DFT results

Within PBEsol on r²SCAN geometries, C on O's site (in the electrode's outer plane that the polarization points towards; nearest its centre are C at 0.0 Å, W at 1.9 Å and W at 1.9 Å) in a stack of orthorhombic Hf0.5Zr0.5O2 between W(001) electrodes with 6.0 more O per nm² (remark: atoms' shifts narrowly missed their lab check; one small model of the interface; the stack has a lower, rebuilt form; atoms move off their sites) is found to have an initial-state W 4f binding-energy shift caused by the defect (one atom 1.9 Å from the defect's centre, the lower in value of 2 sorts there) of -0.18 eV, an initial-state W 4f binding-energy shift caused by the defect (one atom 1.9 Å from the defect's centre, the higher in value of 2 sorts there) of 0.06 eV, an initial-state W 4f binding-energy shift caused by the defect (mean over 2 atoms 2.2 Å from the defect's centre) of 0.31 eV, an initial-state O 1s binding-energy shift caused by the defect (one atom 2.7 Å from the defect's centre) of 0.01 eV, an initial-state O 1s binding-energy shift caused by the defect (one atom 3.0 Å from the defect's centre) of 0.03 eV and an initial-state O 1s binding-energy shift caused by the defect (one atom 3.1 Å from the defect's centre) of 0.38 eV.